First-principles data

Formula  Space group  Method  Result
GdPt2Si2  P4/nmm  DFT (r2SCAN)  Si 3p PDOS per atom integrated over occupied states 2.8; silicon 3p band centre (filled states only, Fermi level at zero) -4.31 eV
Zr3NiRu2Ga3  P-62m  DFT (r2SCAN)  Zr 4d PDOS per atom integrated over occupied states 3.0; zirconium 4d band centre (filled states only, Fermi level at zero) -2.37 eV; Ni 3d PDOS per atom integrated over occupied states 8.8; nickel 3d band centre (filled states only, Fermi level at zero) -2.04 eV; Ru 4d PDOS per atom integrated over occupied states 7.4; ruthenium 4d band centre (filled states only, Fermi level at zero) -2.40 eV
AsBiOSr4  I4mm, No. 107  r2SCAN+rVV10  As 4p PDOS per atom integrated over occupied states 5.0; centroid of the occupied As 4p PDOS (E_VBM = 0) -1.13 eV; O 2p PDOS per atom integrated over occupied states 5.4; centroid of the occupied O 2p PDOS (E_VBM = 0) -3.16 eV
RbHfSe2F  P21/m  r2SCAN+rVV10  F 2p PDOS per atom integrated over occupied states 5.6; centroid of the occupied F 2p PDOS (E_VBM = 0) -5.30 eV
RhSiSnY2  C2/m, No. 12  DFT (r2SCAN)  Sn 5p PDOS per atom integrated over occupied states 3.0; tin 5p band centre (filled states only, Fermi level at zero) -2.41 eV; Si 3p PDOS per atom integrated over occupied states 2.8; silicon 3p band centre (filled states only, Fermi level at zero) -3.28 eV
Al3BaFe2  Cmcm, No. 63  DFT (r2SCAN)  Ba 5p PDOS per atom integrated over occupied states 5.9; barium 5p band centre (filled states only, Fermi level at zero) -13.77 eV; Fe 3d PDOS per atom integrated over occupied states 6.8; iron 3d band centre (filled states only, Fermi level at zero) -2.56 eV; Al 3p PDOS per atom integrated over occupied states 2.6; aluminum 3p band centre (filled states only, Fermi level at zero) -2.79 eV
Ga2PtY5  I4/mcm, No. 140  DFT (r2SCAN)  Y 4d PDOS per atom integrated over occupied states 1.9; yttrium 4d band centre (filled states only, Fermi level at zero) -1.59 eV; Pt 5d PDOS per atom integrated over occupied states 9.0; platinum 5d band centre (filled states only, Fermi level at zero) -3.24 eV; Ga 4s PDOS per atom integrated over occupied states 1.1; gallium 4s band centre (filled states only, Fermi level at zero) -6.32 eV
Cl6HfOS  P2_1/c, No. 14  r2SCAN+rVV10  Cl 3p PDOS per atom integrated over occupied states 5.3; centroid of the occupied Cl 3p PDOS (E_VBM = 0) -1.56 eV
CoNbRuZn  F-43m, No. 216  DFT (r2SCAN)  Nb 4d PDOS per atom integrated over occupied states 4.3; niobium 4d band centre (filled states only, Fermi level at zero) -2.95 eV; Co 3d PDOS per atom integrated over occupied states 7.9; cobalt 3d band centre (filled states only, Fermi level at zero) -1.92 eV; Ru 4d PDOS per atom integrated over occupied states 7.5; ruthenium 4d band centre (filled states only, Fermi level at zero) -2.55 eV
HIO3 (iodic acid)  P2_12_12_1, No. 19  r2SCAN+rVV10  H 1s PDOS per atom integrated over occupied states 0.3; centroid of the occupied H 1s PDOS (E_VBM = 0) -6.46 eV; I 5p PDOS per atom integrated over occupied states 2.2; centroid of the occupied I 5p PDOS (E_VBM = 0) -5.08 eV; O 2p PDOS per atom integrated over occupied states 4.9; centroid of the occupied O 2p PDOS (E_VBM = 0) -2.44 eV
AlInSb2  P-4m2, No. 115  r2SCAN+rVV10  Sb 5p PDOS per atom integrated over occupied states 3.6; centroid of the occupied Sb 5p PDOS (E_VBM = 0) -2.61 eV
Fe6GaMn  P-6m2, No. 187  DFT (r2SCAN)  Ga 4p PDOS per atom integrated over occupied states 2.9; gallium 4p band centre (filled states only, Fermi level at zero) -3.78 eV
C5H5ClNO4Re  P2_1/c, No. 14  r2SCAN+rVV10  N 2p PDOS per atom integrated over occupied states 3.5; centroid of the occupied N 2p PDOS (E_VBM = 0) -6.33 eV; H 1s PDOS per atom integrated over occupied states 0.6; centroid of the occupied H 1s PDOS (E_VBM = 0) -5.66 eV; Re 5d PDOS per atom integrated over occupied states 3.9; centroid of the occupied Re 5d PDOS (E_VBM = 0) -4.11 eV
AmKO12W4  P4/mmm, No. 123  r2SCAN+U  K 3p PDOS per atom integrated over occupied states 5.9; potassium 3p band centre (filled states only, Fermi level at zero) -13.96 eV; Am 6d PDOS per atom integrated over occupied states 0.9; americium 6d band centre (filled states only, Fermi level at zero) -6.06 eV; Am 5f PDOS per atom integrated over occupied states 6.7; americium 5f band centre (filled states only, Fermi level at zero) -0.41 eV
Cs2Pd3Se6U  Fmmm, No. 69  r2SCAN+rVV10  Cs 5p PDOS per atom integrated over occupied states 6.0; centroid of the occupied Cs 5p PDOS (E_VBM = 0) -8.70 eV; Pd 4d PDOS per atom integrated over occupied states 9.0; centroid of the occupied Pd 4d PDOS (E_VBM = 0) -2.94 eV; U 6d PDOS per atom integrated over occupied states 2.5; U 5f PDOS per atom integrated over occupied states 2.8
LaRu2Zn2C  P4/mmm  DFT (r2SCAN)  La 5d PDOS per atom integrated over occupied states 2.4; lanthanum 5d band centre (filled states only, Fermi level at zero) -2.66 eV; La 4f PDOS per atom integrated over occupied states 0.2; lanthanum 4f band centre (filled states only, Fermi level at zero) -1.73 eV; Ru 4d PDOS per atom integrated over occupied states 7.4; ruthenium 4d band centre (filled states only, Fermi level at zero) -2.50 eV